- Sn at the Σ3 (111)[1-10] symmetric tilt grain boundary in bcc W, substituting for W, 5.75 solute atoms per nm²: DFT (r2SCAN) minimum Sn-W distance 2.92 Å, Bader-analysis charge state of the tin solute (negative = electrons gained) 0.04 e, dilation normal to the GB plane relative to the clean GB 0.20 Å